First-principles data

When the gas-phase protolysis Ir(acac)(cod) + CH3OH → Ir(CH3O)(cod) + Hacac (Hacac: acetylacetone (enol), acac: acetylacetonate, cod: 1,5-cyclooctadiene) is calculated with collision-limit rate theory on ωB97M-V//ωB97X-D3(BJ) (remark: this method missed its lab check on rates; no saddle was found, and the real rate may be far lower), the log10 of an upper bound on the fraction of collisions that lead to reaction at 100 °C in the high-pressure limit is -19.7, the log10 of an upper bound on the fraction of collisions that lead to reaction at 200 °C in the high-pressure limit is -15.2, the log10 of an upper bound on the fraction of collisions that lead to reaction at 300 °C in the high-pressure limit is -12.3 and the log10 of an upper bound on the fraction of collisions that lead to reaction at 400 °C in the high-pressure limit is -10.2.

We ran a collision-limit estimate on PBE0-D3(BJ) on the gas-phase reaction MgMe2 → MgMe + Me (remark: not checked against measurements) and found that its log10 of the upper limit to the high-pressure-limit rate constant (s⁻¹) at 200 °C is -10.6, its log10 of the upper limit to the high-pressure-limit rate constant (s⁻¹) at 300 °C is -5.7 and its log10 of the upper limit to the high-pressure-limit rate constant (s⁻¹) at 400 °C is -2.3.

We ran r2SCAN ΔSCF on r2SCAN+rVV10 geometries on a Zr atom (in C9H17N2O3Zr; bonded to 2 N and 3 C, and to 2 O of the surface) of the adsorbed product of the step O-Zr(C5H5)(NMe2)2* + O3 → O-Zr(NMe2)2(C5H5O3)* (earlier: ZrCp(NMe2)3 binds at O-H and loses NMe2 as HNMe2) on OH-terminated m-ZrO₂(1̄11) (4.5 bridging OH nm⁻²) (0.75 nm⁻² coverage) (remark: its lab check passed, but had no case like this; the product may have lower forms; less sure for a transition metal in a compound) and found that its binding energy offset of the zirconium 3d5/2 photoemission peak from the substrate's own peak is -0.78 eV, its Zr 3d5/2 core-level shift excluding final-state screening, relative to the same line of the substrate is -0.56 eV and its final-state contribution to the Zr 3d5/2 core-level shift relative to the substrate peak is -0.22 eV.

When Ga on the N site (GaN) in GaN (gallium mononitride) (charge +1, spin 3/2, about C3v symmetry, nucleus: Ga with 3 N at 1.92 Å and 1 Ga at 2.34 Å, 2.34 Å from the atom with the most spin) is calculated with r2SCAN on HSE06 geometries (remark: the isotropic part lacks core polarization; in a test radical the isotropic part was over 25% off the all-electron value), the gallium-69 contact hyperfine constant is 48.5 MHz and the ⁶⁹Ga anisotropic hyperfine parameter b (A∥ = a + 2b) is 23.6 MHz.

We ran transition-state theory on rev-vdW-DF2//r2SCAN+rVV10 on the reaction H* + H* → H2(g) (recombinative desorption) at neighbouring atoms of two dimers in one row (Ge-H and Ge-H) on H-passivated Ge(001) (2×1) in which the first atom's dimer partner is one Sb atom (H-free Sb, 2.56 nm² cell) (remark: r2SCAN+rVV10 missed its lab check on barriers) and found that its decadic logarithm of the kinetic constant for passing over the barrier, k in s⁻¹, at 300 °C is 1.9, its decadic logarithm of the kinetic constant for passing over the barrier, k in s⁻¹, at 400 °C is 3.6 and its decadic logarithm of the kinetic constant for passing over the barrier, k in s⁻¹, at 500 °C is 4.8.

We ran HSE on a Sb atom (bonded to 4 Ga at 2.63 to 2.67 Å; 8.1 Å into the GaSb from the interface) in a stack of Al₂O₃ on the Ga-terminated GaSb(001) surface (remark: one small model of the interface) and found that its q_IAO(Sb) in the ground state is 0.20 e.

We ran B2GP-PLYP-D3(BJ)//ωB97X-D3(BJ) on the gas-phase dissociative ionization e⁻ + InCl2(OMe) → InCl(OMe) + Cl⁺ + 2 e⁻ (remark: not checked against measurements) and found that its thermochemical onset at 0 K is 16.52 eV.

When 3C-carborundum is calculated with PBEsol (partly with r2SCAN force constants) + Boltzmann transport (3- and 4-phonon and isotope scattering) (remark: only informally compared with measurements), the κ_lat(200 K) is 916 W/m·K, the κ_lat(300 K) is 483 W/m·K, the κ_lat(400 K) is 322 W/m·K and the κ_lat(600 K) is 192 W/m·K. Experimentally, SiC (F-43m) has a thermal conductivity of 490 W/(m K) (β (3C), single crystal, 300 K).

When B–O bond cleavage in BF₂-OSi(OH)₃ (a borosilicate glass cluster model) by H₃PO₄ in aqueous solution (associative pathway, 3 additional explicit waters, etchant concentration 1 mol/L) is calculated with LC-ωPBE-D3(BJ)/SMD//B3LYP-D4 (remark: this method missed its lab check), the Gibbs free energy of association of the separated reactants into the reactant complex at 25 °C is 13.9 kJ/mol, the G_rel of the 1st intermediate (adduct, T = 25 °C, referenced to separated reactants) is -36.2 kJ/mol, the free energy of intermediate 2 (an adduct) with respect to the isolated reactants at 25 °C is -16.5 kJ/mol and the relative Gibbs energy of the post-reaction complex (25 °C, separated reactants as zero) is -25.6 kJ/mol.

When one N atom replacing one O atom in a-Ga₂O₃ (O site, originally CN = 3 with r(O–Ga) = 1.82, 1.91, 1.95 Å) is calculated with HSE06 (relaxed in HSE06) (remark: a learned potential made the glass; not checked against measurements, and a related check on crystals missed; the RPA puts such levels lower in energy; one site in one model), the transition level (+1/-1) below Ec is 1.42 eV.

When Ir(hfac)(CO)2 adsorbed on Ir(211) (hfac: hexafluoroacetylacetonate) is calculated with detailed balance with unit sticking on RPBE//rev-vdW-DF2 (remark: the same calculation in rev-vdW-DF2 missed its lab check on binding energies; some starts fell apart, so it may be short-lived), the log10(kd/s⁻¹) for desorption at 200 °C is 0.7, the log10(kd/s⁻¹) for desorption at 300 °C is 3.8 and the log10(kd/s⁻¹) for desorption at 400 °C is 5.9.

We ran r2SCAN ΔSCF on r2SCAN+rVV10 geometries on a C atom (bonded to O, and to 3 Rh of the surface) of intact adsorbed CO on clean Rh(111) (1.01 nm⁻² coverage) (remark: not checked against measurements) and found that its C 1s BE shift (after adding the work function of the surface without adsorbates, reference: C attached to O in CO vapor) is -5.97 eV, its initial-state component of the C 1s binding energy shift with respect to C bound to O in gaseous CO, vacuum-referenced by adding the adsorbate-free surface's work function is 0.23 eV and its C 1s final-state shift (screening part only) vs. O-bonded C in CO(g), after adding the adsorbate-free surface work function is -6.20 eV.